{"compound": "the reaction Al(C2H5)2I* → Al(C2H5)I* + C2H5* on Al/Cu-terminated θ-CuAl2(101)", "method": "harmonic transition-state theory on RPBE//rev-vdW-DF2", "remark": "a bond is so stretched that an adsorbate may be little more than its pieces; the barrier may be far too high, as the path may not begin at the reactant's lowest pose; no saddle was found on the path", "log10 k_f(200 °C) in s⁻¹": 7.8, "log10 k_f(300 °C) in s⁻¹": 8.7, "log10 k_f(400 °C) in s⁻¹": 9.4}
{"compound": "reaction HCOOH* → HCO* + OH* on Ru(0001) precovered with 1.9 (MeCp) per nm²", "system": "slab cell with a surface area of 1.59 nm²", "method": "harmonic transition-state theory on RPBE//rev-vdW-DF2", "log10 k_f(200 °C) in s⁻¹": 6.9, "log10 k_f(300 °C) in s⁻¹": 7.8, "log10 k_f(400 °C) in s⁻¹": 8.5}